## NbZrN2 (#123), +2.25% [110]/[001] shear strain
rMS-RPBEl results
near-Fermi-level density of states (DOS, window half-width ≈ 0.2 eV): 0.444 states/eV per atom
Fermi velocity averaged over the Fermi surface: 8.348 10⁵ m/s
E(ε) − E(0): 1.735 meV/atom
σ_shear: 2.279 GPa

## ordered ZnGa0.5Al0.5 (#12)
PBEsol results
near-Fermi-level density of states (DOS, window half-width ≈ 0.2 eV): 0.312 states/eV per atom
Fermi velocity averaged over the Fermi surface: 13.31 10⁵ m/s